{"compound": "α-cristobalite SiO₂(101) with 4.9 Q³ silanols/nm²", "system": "C atom (in a molecule with no bond to the surface; bonded to O and 2 C; one of 4 alike) of intact adsorbed Ni(acac)2, coverage 0.61 per nm²", "method": "HSE06 ΔSCF on r2SCAN+rVV10 geometries", "remark": "not checked against measurements; less sure, as electrons probably drifted into a level that the hole pulls down", "core-level C 1s binding-energy shift (relative to C bonded to O and 2 C in gaseous Ni(acac)2) [eV]": 0.62}
{"compound": "hydroxylated monoclinic HfO₂(1̄11) surface (2.3 terminal OH/nm², 2.3 bridging OH/nm²)", "system": "C atom (bonded to 3 H and Si; one of 3 alike) of intact adsorbed SiMe3(OMe), coverage 0.76 per nm²", "method": "PBEsol ΔSCF on r2SCAN+rVV10 geometries", "remark": "not checked against measurements; at best metastable, as a reacted form is lower", "C 1s CLS relative to the C bound to 3 H and Si in gas-phase SiMe3(OMe) [eV]": 0.01}
{"compound": "pristine AlN (101̄0) facet", "system": "C atom (bonded to H and 2 C; one of 5 alike) of intact adsorbed aniline, coverage 1.08 per nm²", "method": "r2SCAN ΔSCF on r2SCAN+rVV10 geometries", "remark": "not checked against measurements", "core-level C 1s binding-energy shift relative to C bonded to H and 2 C in gaseous aniline, a mean over 5 such atoms [eV]": 0.42, "initial-state part of the C 1s shift (relative to C bonded to H and 2 C in gaseous aniline, a mean over 5 such atoms) [eV]": 1.69, "final-state (screening) part of the C 1s shift (relative to C bonded to H and 2 C in gaseous aniline, a mean over 5 such atoms) [eV]": -1.27}
{"compound": "SiO₂ layer on the 4H-SiC(112̄0) surface", "system": "C atom (bonded to 3 Si at 1.77 to 1.79 Å; 2.2 Å from the defect's centre; 0.7 Å into the 4H-SiC from the interface) at a Si vacancy with added 2 H (charge -2; 2.2 Å into the 4H-SiC from the interface) in a stack", "method": "r2SCAN ΔSCF on HSE06 geometries", "remark": "atoms' shifts narrowly missed their lab check; one small model of the interface", "XPS binding-energy shift of C 1s from the same atom's defect-free value [eV]": -2.73}